Simulation summary

Compound, System, Functional, Remark, Result
a-SiO2 with a surface OH coverage of 4.1 per nm², "reaction O-H* + HfCp2Me2 → O-Hf(C5H5)2Me* + CH4 (HfCp2Me2 = bis(cyclopentadienyl)dimethylhafnium) at a full inhibitor layer of acetic acid (bound by AcOH + OH* → C2H3O2* + H2O; 3.4 per nm²), less one molecule per cell,, 1.45 nm² slab cell, gas phase at 10 Pa", transition-state theory on HSE06-D3(BJ)//r2SCAN+rVV10, not checked against measurements; one patch of a glass that a learned potential made; the slab has a lower form; with estimated vibrations, Arrhenius activation energy of the reaction from the adsorbed state (250 °C) 0.69 eV; log10 of the rate constant of the reaction from the adsorbed state in s⁻¹ (250 °C) 5.5; log10 of the reverse rate constant in s⁻¹ (250 °C) -7.8; log10 of the reaction probability per collision (250 °C) -5.2
"stepped silicon (001)-(2×1) surface, rebonded SB edge structure, all other surface sites capped by H", "reaction SiH3CH3(g) → SiH2CH3* + H* (dissociative adsorption) at the two atoms of the upper terrace's last dimer (bare Si and bare Si), surface cell area 4.73 nm²", HSE06-D3(BJ)//r2SCAN+rVV10, not checked against measurements, adsorption energy before reaction (negative if bound) -0.42 eV; reaction energy (from the separated reactants to the product) -2.39 eV